interstitial As at the Σ7 (321)[-111] symmetric tilt grain boundary in diamond-cubic Si, defect charge 0, 1 atom per 1.66 nm² of GB plane by hybrid DFT (HSE06) (remark: not checked against measurements) → segregation energy at the most stable site, relative to an interstitial site in bulk Si (negative = favorable segregation) -3.47 eV